Calculated properties

* GeSb2Te4 (R-3m), neutral Te vacancy (next to 3 Sb and 3 Te), 28-atom cell, from the pure elements: r²SCAN ΔEf 0.43 eV
* Cs2HF (R-3m), neutral missing Cs atom (v_Cs), 28-atom supercell: GGA-PBEsol computed widest DOS gap near the Fermi level EF 3.258 eV, computed HOMO-LUMO gap 0.000 eV
* D019 Ti3Sn (P63/mmc), (0001) surface, 9.4 Å film: GGA-PBE work function 4.31 eV
* HfZrCoNi3Si4 (P2): r2SCAN+rVV10 (remark: doubtful: it includes the strain energy of another functional's geometry) mixing energy relative to Hf2CoNi3Si4 and Zr2CoNi3Si4 in the C222 structure 0.392 meV atom⁻¹